Compound  Space group  Case  Method  Harmonic mode frequency ω (64-site supercell, Brillouin zone sampled at one point) [cm-1]
diamond cubic Si  Fd-3m  interstitial C next to interstitial N, charge -1, Cs symmetry, local vibrational mode: the 3rd highest of 6  HSE06 at r2SCAN's lattice  822